DFT results

[r²SCAN+rVV10] one N2 molecule on free-standing monolayer 1H-MoS2 with one Mo vacancy, at the top of the permeation barrier (remark: the gas bonds to the opening on its way, and may stay there): distance dCM along the surface normal from the sheet's mid-plane to the centre of mass = 0.02 Å, in-plane separation between the molecular center of mass (COM) and the center of the defect = 0.59 Å, acute angle between the molecule's axis and the sheet's normal = 90 degrees, QTAIM charge of the molecule = -0.35 e, smallest separation between nitrogen in the molecule and molybdenum in the sheet = 2.11 Å, N-N bond length in the molecule = 1.117 Å
[r²SCAN+rVV10] one CO molecule on free-standing pristine graphene, in its physisorption well: distance dCM along the surface normal from the sheet's mid-plane to the centre of mass = 3.17 Å, angle between the line from the molecule's O to its C and the normal that points away from the sheet = 91 degrees, QTAIM charge of the molecule = -0.01 e, shortest distance from the molecule's C to the sheet's C = 3.23 Å, smallest separation between oxygen in the molecule and carbon in the sheet = 3.36 Å, O-C bond length in the molecule = 1.136 Å
[r²SCAN+rVV10] one H2 molecule on free-standing pristine monolayer h-BN, at the equilibrium physisorption geometry: distance dCM along the surface normal from the sheet's mid-plane to the centre of mass = 3.03 Å, acute angle between the molecule's axis and the sheet's normal = 89 degrees, QTAIM charge of the molecule = 0.00 e, smallest separation between hydrogen in the molecule and boron in the sheet = 3.26 Å, smallest separation between hydrogen in the molecule and nitrogen in the sheet = 3.18 Å, H-H bond length in the molecule = 0.742 Å
[r²SCAN+rVV10] one O2 molecule on a defect-free, unsupported hexagonal SiO2 bilayer membrane, at the equilibrium physisorption geometry: distance dCM along the surface normal from the sheet's mid-plane to the centre of mass = 4.40 Å, acute angle between the molecule's axis and the sheet's normal = 50 degrees, QTAIM charge of the molecule = -0.01 e, shortest distance from the molecule's O to the sheet's O = 3.16 Å, O-O bond length in the molecule = 1.223 Å, maximum displacement of the membrane atoms = 0.02 Å